Computed values

Calculations on Co₃Fe₅ [P4/mmm, tetragonal] with r2SCAN yield a width of hyperbolic range of 0.00 eV and a mean interband ε2 from 800 to 2500 nm of 19.
Calculations on O₁₃Te₆Zn [R3̄, rhombohedral] with r2SCAN yield a distance to the next valence band of 0.00 eV.
Calculations on Hf₂N₂O [P1, triclinic] with r2SCAN yield an energy above hull of 0.0 meV/atom, a cohesive energy of 7.50 eV/atom, a density of 10.49 g/cm³ and a formation energy with spin-orbit coupling of -2.465 eV/atom.
Calculations on Y₇Zn [P4/mmm, tetragonal] with r2SCAN yield a net moment of 0.00 μB per atom.
With r2SCAN, we obtain for La₂RuZn₃ [R3̄m, rhombohedral] an interband ε2 (3 eV) of 14 and an interband ε2 (5 eV) of 6.3.
With r2SCAN, we obtain for In₄PdZr₅ [P4/mmm, tetragonal] an absorption of a small sphere in water (400 to 700 nm) of 15 μm²/μm³ and an absorption of a small sphere in water (700 to 1350 nm) of 6.8 μm²/μm³.
Calculations on MnCrVSe4 [Cm] with r2SCAN yield an energy of formation of -0.88 eV per atom.
With r2SCAN, we obtain for UFe3B2 [P6/mmm] a bulk modulus of 194 GPa.